Computed values

Task: estimate the r²SCAN result for an O atom (neighbours Zn at 1.84 Å (which has 3 O), Ga at 1.86 Å (4 O), Zn at 1.90 Å (4 O); 3.05 Å from the defect) at an O vacancy (charge +2; the missing O was bonded to 2 Ga and 1 Zn; nearest metals Zn at 2.8 Å, Ga at 3.0 Å, Ga at 3.1 Å, Ga at 3.1 Å and Zn at 3.1 Å) in reduced-density amorphous InGaZnO4 (ρ = 5.24 g cm⁻³) (remark: such values missed their lab check; a learned potential made the glass; includes a lasting rearrangement of the glass).
Answer: ¹⁷O QCC (C_Q) 6.14 MHz and asymmetry parameter η of the electric field gradient tensor 0.26